Calculated properties

lead palladium titanium oxide PbPd2TiO5 (Pmma); r2SCAN; net magnetic moment μ 0.0 μ_B/atom
baria (P-43m); r2SCAN; net magnetic moment μ 0.0 μ_B/atom
titanium copper silicide TiCu3Si3 (Amm2); r2SCAN; net magnetic moment μ 0.0 μ_B/atom
aluminium orthophosphate (Pnma); r2SCAN; net magnetic moment μ 0.0 μ_B/atom
Zr-V-Zn compound ZrVZn (R3m); r2SCAN; net magnetic moment μ 0.1 μ_B/atom
β-silver aluminium oxide; r2SCAN; net magnetic moment μ 0.0 μ_B/atom
copper mercury fluoride CuHgF7 (C2/c); r2SCAN; net magnetic moment μ 0.0 μ_B/atom
Na-Zn compound NaZn2 (Fd-3m); r2SCAN; net magnetic moment μ 0.0 μ_B/atom
O1 Se1 Zn2 (I-42d); r2SCAN+rVV10; net magnetic moment μ 0.0 μ_B/atom
manganese titanium nitride Mn3Ti8N12 (C2/m); PBEsol; net magnetic moment μ 0.4 μ_B/atom
Al3O4 (P63/mmc); r2SCAN; net magnetic moment μ 0.0 μ_B/atom
gallium molybdenum oxide Ga2MoO6 (P21/c); r2SCAN+rVV10; net magnetic moment μ 0.0 μ_B/atom
magnesium beryllium hydride MgBe2H6 (P21); r2SCANh; net magnetic moment μ 0.0 μ_B/atom
strontium cobalt molybdenum nitride SrCoMoN3 (P-1); r2SCAN; net magnetic moment μ 0.0 μ_B/atom
SrMnN (Cmcm); r2SCAN; net magnetic moment μ 0.0 μ_B/atom
ordered Mg0.5Cd0.5Se (I-42d); r2SCAN+rVV10; net magnetic moment μ 0.0 μ_B/atom
La-Pd-Al compound LaPd2Al3 (P6/mmm); r2SCAN; net magnetic moment μ 0.0 μ_B/atom
Pd-Au compound PdAu2 (Immm); r2SCAN; net magnetic moment μ 0.0 μ_B/atom
zinc palladium bromide Zn2PdBr6 (C2/m); optB86b-vdW; net magnetic moment μ 0.0 μ_B/atom
calcium boride Ca7B2 (Fmm2); r2SCAN (remark: the magnetic order is undecided); net magnetic moment μ 0.0 μ_B/atom
indium vanadium iodide InVI3 (Pnma); r2SCAN+U+rVV10; net magnetic moment μ 0.6 μ_B/atom
VWNi2 (P-1); r2SCAN (remark: the magnetic order is undecided); net magnetic moment μ 0.0 μ_B/atom
Cl6 Ge1 In1 Rb1 (P21/c); r2SCAN; net magnetic moment μ 0.0 μ_B/atom
scandium gallium chromium selenide ScGa2CrSe6 (Pmn21); r2SCAN+rVV10; net magnetic moment μ 0.0 μ_B/atom